TiNH in F-43m; DFT-HSE06 (remark: without LO-TO splitting); highest optical phonon frequency at Γ 1162 cm-1